Th₂CBr₃ (C2/m, no. 12) by r2SCAN+rVV10 => mean electron mass 2.50 electron masses
InMgCa (I4/mmm, no. 139) by r2SCAN => states at the Fermi level 0.56 per eV per atom
C₂₈H₃₂B₂N₈O₂S₄U (P-1, no. 2) by r2SCAN+rVV10 => electrons per atom (filled shells, U 5f) 2.7, band centre from the valence band top (filled shells, U 5f) -2.45 eV, electrons per atom (filled shells, B 2p) 1.9, band centre from the valence band top (filled shells, B 2p) -4.11 eV, electrons per atom (filled shells, C 2p) 2.8, band centre from the valence band top (filled shells, C 2p) -5.10 eV
Cs2ThS3 (C2/m) by r2SCAN+rVV10 => hole mass (at 14° from a) 0.96 m_e, hole mass (along b) 1.6 m_e, hole mass (at 14° from the normal to the ab plane) 5.1 m_e